r2SCAN molecular dynamics predicts that the recoil ejection of HfF from the surface of hydroxylated monoclinic HfO2(001), with 7.6 bridging OH per nm², then modified (added HF: 5.7 per nm²) (kick along the outward normal to the group HfF as a whole, which has 5 Hf-O and 1 Hf-F bonds to the surface and whose Hf lies 1.93 Å below the highest atom, 1.06 nm² cell at 0 K, one trajectory after a recoil of 13.02 eV, the departing fragment being the kicked atoms with any ligands that hung on them, less any that have broken away) (remark: may be off, as the trajectory didn't conserve energy well) has a Δz$_{frag}$ at t = 200.8 fs of 3.50 Å, a Δz$_{frag}$ at t = 263.8 fs of 4.01 Å, a Δz$_{frag}$ at t = 347.6 fs of 4.50 Å, a Δz$_{frag}$ at t = 435.7 fs of 5.00 Å and a Δz$_{frag}$ at t = 515.44 fs of 5.50 Å.